Q: What does r²SCAN give for a neutral iron-on-silicon antisite defect in Zr3FeAl3Si2 [P31m] (27-atom cell)?
A: The density of states within about 0.4 eV of the Fermi level is 0.430 states/eV per atom.

Q: What does optB88-vdW give for ScZn2 [P6_3/mmc]?
A: The density of states within about 0.4 eV of the Fermi level is 0.886 states/eV per atom.